DFT results

formula & space group & method & remark & alloy formation enthalpy from the R3m parent compounds Tl$_{3}$AsS$_{3}$ and Tl$_{3}$SbS$_{3}$ [meV per atom] \\
\hline
Tl$_{9}$SbAs$_{2}$S$_{9}$ & #156 & LDA & doubtful: it includes the strain energy of another functional's geometry & 2.626 \\